Simulation summary

- rearranged form of bare monoclinic HfO2(001), after adsorbing 8.5 HF per nm², reaction HF(g) → HF(surface, split or whole), 1.05 nm² cell: RPA@PBEsol//r2SCAN+rVV10 (remark: not checked against measurements; a rebuilt layer, which a real surface needn't reach) mean reaction energy (from zero up to this coverage) -1.79 eV
- N-adsorbed Al(111) (θ = 14.5 N/nm², initially adsorbate-free surface), reaction NH3(g) → N(surface) + 3/2 H2(g), 0.83 nm² cell: rev-vdW-DF2//r2SCAN+rVV10 (remark: r2SCAN+rVV10 missed its lab check; a rebuilt layer, which a real surface needn't reach) mean reaction energy (from zero up to this coverage) -1.20 eV
- Si(100)-(2×1) with one OH and one H on each dimer, all OH on the same side of the dimer row, after replacing 3.4 OH per nm² by F, reaction OH(surface) + 1/2 F2(g) → F(surface) + 1/2 O2(g) + 1/2 H2(g), 1.18 nm² cell: rev-vdW-DF2//r2SCAN+rVV10 (remark: r2SCAN+rVV10 missed its lab check on metals) mean reaction energy (from zero up to this coverage) -0.62 eV